compound & symmetry & system & functional & result \\
\hline
ZrSiC$_{2}$ & No. 156 & - & DFT-LDA & ΔE$_{f}$ -0.02 eV atom⁻¹ \\
ordered Ga$_{0.75}$Al$_{0.25}$N & No. 6 & -2% isotropic strain within the (001) plane & GGA-PBEsol & maximum first-shell Ga–neighbour separation r$_{max}$ 1.948 Å; ε$_{zz}$ (z normal to the (001) plane) 1.335 % \\
bismuth scandium oxide (BiScO$_{3}$) & No. 161 & using the BiFeO$_{3}$ cell parameters & MS2 & calculated minimum vertical band gap 3.130 eV \\
BaSrZr2O6 & Amm2 & - & GGA-PBEsol & lattice parameter a 8.297 Å; b 5.870 Å; lattice parameter c 5.883 Å; mass density 5.835 g/cc; nearest-neighbor distance averaged over all atoms 2.208 Å \\